Formula	Symmetry	System	Method	Remark	Formation energy [eV per atom]
rhombohedral La5As4Bi	R-3m	-	r2SCAN	-	-1.7
triclinic ordered Rb0.75K0.25Cl2	P1	-	PET-MAD-S 1.6 (machine-learned potential)	-	-1.5
monoclinic TaNbNi2Al4	Cm	-	PET-OMat-S (machine-learned potential)	-	-0.3
hexagonal HfCrP	P-62m	-	PBEsol	-	-1.0
triclinic Cu2Al2Se2TeS	P1	-	PBEsol	-	-0.6
monoclinic Ni5Co5Cu	Cm	-	PBEsol	-	0.0
Ba3LaAg4	P4/mmm	-	PBEsol	-	-0.2
tetragonal SrMgZnGa2	I-4m2	-	PBEsol	-	-0.4
In2Sb2Ga2Te9	C2/m	-	r2SCAN+rVV10	doubtful: it includes the strain energy of another functional's geometry	-0.3
monoclinic MgPd3P	P2_1/m	-	r2SCAN+rVV10	-	-0.6
monoclinic RhNbO4	P2/c	-	BEEF-vdW	doubtful: it includes the strain energy of another functional's geometry	-1.8
tetragonal Ba5AgZn4	P4/mmm	-	optB88-vdW	doubtful: it includes the strain energy of another functional's geometry	-0.2
monoclinic MgSb2F8	C2/m	2D form, 1 layer	SCAN	doubtful: it includes the strain energy of another functional's geometry	-2.8
MgZnSiGeP4	I-4	-	PET-OMat-S (machine-learned potential)	-	-0.3
monoclinic CrP4	C2/c	-	r2SCAN	-	-0.3
MgLaZn	P-62m	-	r2SCAN+SOC	doubtful: it includes the strain energy of another functional's geometry	-0.3
Nb14PtSn	Cmmm	-	HSE06	-	-0.2
La2RhPdGe4	Amm2	-	MACE-MPA-0 (machine-learned potential)	-	-0.9
orthorhombic Ca2CdO3	Immm	-	HSE06	-	-2.4
orthorhombic TaWMo	Fmm2	-	r2SCAN	-	-0.1
monoclinic BaSrTa2N2O4	Cm	-	PBEsol	-	-2.5
SnHfSi2O7	C2	-	r2SCAN	-	-2.9
Sr2PbO4-type Cd2SnO4	-	-	LDA	-	-1.5
La2SeS3	Pc	-	vdW-DF-cx	doubtful: it includes the strain energy of another functional's geometry	-2.1
tetragonal ordered Ga0.6Al0.4As	I-4m2	-	PET-MAD-S 1.6 (machine-learned potential)	-	-0.5
orthorhombic CuCrSnSe4	Imma	-	r2SCAN	-	-0.6
AlInGa4SeS5	Cm	-	rMS-RPBEl	doubtful: it includes the strain energy of another functional's geometry	-0.6
orthorhombic Ni4Cu3Al7	Amm2	-	MACE-MPA-0 (machine-learned potential)	-	-0.5
WPt2Ge3	Pmc21	-	r2SCAN	-	-0.3
monoclinic Zn5CdBe2S4Te4	Cm	-	PET-OMAD-S+D3(BJ) (machine-learned potential)	-	-0.5
tetragonal MnPd3Ga2	P4/mmm	-	r2SCAN	-	-0.6
ZrNi6Si4	P-6m2	-	PBEsol	-	-0.8